compound, system, method, remark, "log10 of the reactive sticking coefficient at 300 °C, neglecting site blocking by the layer"
(CH3)2NNH2* → N(CH3)2* + NH2* step on acac-precovered Ir(111) (3.1 acac nm⁻²), "1.61 nm² cell, acac: acetylacetonate", harmonic transition-state theory on RPBE//rev-vdW-DF2, "the layer has a lower arrangement that the search missed; the layer rearranges into a higher form than its reference, and a lower one may exist; the search may have missed a lower arrangement of the layer; any barrier to entering the layer is left out; may be too fast, as any rise to the separated fragments isn't counted", -27.1
reaction HCOOH* → HCO* + OH* on Ru(0001) precovered with 1.3 cod per nm², "1.59 nm² cell, cod: 1,5-cyclooctadiene", harmonic transition-state theory on optB88-vdW//rev-vdW-DF2, the same calculation in rev-vdW-DF2 missed its lab check on clean surfaces' barriers; any barrier to entering the layer is left out, -0.1
"*NH3 → *NH2 + *H on N(CH3)2*-precovered Mo(321), 3.6 N(CH3)2* nm⁻²", lateral cell area: 1.11 nm², harmonic transition-state theory on RPBE//rev-vdW-DF2, any barrier to entering the layer is left out, -9.0
SiCl2SiCl3–Cl bond-breaking step Si2Cl6* → SiCl2SiCl3* + Cl* on Si-terminated NiSi2(111) with 5.2 CO nm⁻² preadsorbed, lateral cell area: 1.15 nm², harmonic transition-state theory on RPBE//rev-vdW-DF2, "the surface itself rearranges; may be too fast, as any rise to the separated fragments isn't counted", -26.7